Simulation summary

Calculations on gaseous FeCpMe(CO)⁺ (quartet, cation of: carbonyl(cyclopentadienyl)(methyl)iron) with B2GP-PLYP-D3(BJ)//ωB97X-D3(BJ) (remark: a ground state's spin is unsure; spin-contaminated) yield an electronic energy of the doublet relative to the quartet of -0.02 eV. Calculations on gaseous TaHCl (name: chlorohydridotantalum) with r²SCAN-D4//ωB97X-D3(BJ) (remark: the doublet is spin-contaminated, so the true gap may differ much; a ground state's spin is unsure) yield an electronic energy of the doublet relative to the quartet of 0.16 eV. With PBE0-D3(BJ)//ωB97X-D3(BJ), we obtain for gaseous RuF3 (name: ruthenium trifluoride) an electronic energy of the doublet relative to the quartet of 0.51 eV. With PBE0-D3(BJ)//ωB97X-D3(BJ), we obtain for gaseous IrCl⁻ (quartet, anion of: iridium monochloride) (remark: a ground state's spin is unsure) an electronic energy of the doublet relative to the quartet of 0.13 eV. Calculations on gaseous MoH4⁻ (quartet, anion of: molybdenum tetrahydride) with B2GP-PLYP-D3(BJ)//ωB97X-D3(BJ) yield an electronic energy of the doublet relative to the quartet of 0.41 eV. With ωB97M-V//ωB97X-D3(BJ), we obtain for gaseous RuCl3(OH)⁻ (quartet, anion of: trichloro(hydroxo)ruthenium) an electronic energy of the doublet relative to the quartet of 0.41 eV. Calculations on gaseous MoCpF2 (name: (cyclopentadienyl)difluoromolybdenum) with B2GP-PLYP-D3(BJ)//ωB97X-D3(BJ) (remark: a ground state's spin is unsure) yield an electronic energy of the doublet relative to the quartet of 0.07 eV. With r²SCAN-D4//ωB97X-D3(BJ), we obtain for gaseous ReCl4 (name: rhenium tetrachloride) an electronic energy of the doublet relative to the quartet of 0.22 eV. Calculations on gaseous RhS (name: rhodium monosulfide) with ωB97M-V//ωB97X-D3(BJ) (remark: the doublet is spin-contaminated, so the true gap may differ much) yield an electronic energy of the doublet relative to the quartet of 0.28 eV. With ωB97M-V//ωB97X-D3(BJ), we obtain for gaseous Fe(CO)3(OH2)⁺ (quartet, cation of: aquatricarbonyliron) (remark: a ground state's spin is unsure) an electronic energy of the doublet relative to the quartet of 0.27 eV. Calculations on gaseous Rh(iPr-amd)⁻ (quartet, anion of: (N,N'-diisopropylacetamidinato)rhodium) with PBE0-D3(BJ)//ωB97X-D3(BJ) (remark: the doublet is spin-contaminated, so the true gap may differ much; a ground state's spin is unsure) yield an electronic energy of the doublet relative to the quartet of 0.04 eV. With B2GP-PLYP-D3(BJ)//ωB97X-D3(BJ), we obtain for gaseous OsH2⁻ (quartet, anion of: osmium dihydride) an electronic energy of the doublet relative to the quartet of 0.60 eV. With B2GP-PLYP-D3(BJ)//ωB97X-D3(BJ), we obtain for gaseous WOCl (name: chlorooxotungsten) (remark: the doublet is spin-contaminated, so the true gap may differ much) an electronic energy of the doublet relative to the quartet of 0.46 eV. With r²SCAN-D4//ωB97X-D3(BJ), we obtain for gaseous MoCl3Br⁻ (quartet, anion of: bromotrichloromolybdenum) (remark: the doublet is spin-contaminated, so the true gap may differ much) an electronic energy of the doublet relative to the quartet of 0.50 eV. Calculations on gaseous BN⁺ (quartet, cation of: boron mononitride) with r²SCAN-D4//ωB97X-D3(BJ) (remark: the doublet is spin-contaminated, so the true gap may differ much) yield an electronic energy of the doublet relative to the quartet of 0.32 eV. Calculations on gaseous RhBr2 (name: rhodium dibromide) with B2GP-PLYP-D3(BJ)//ωB97X-D3(BJ) (remark: the doublet is spin-contaminated, so the true gap may differ much) yield an electronic energy of the doublet relative to the quartet of 0.34 eV.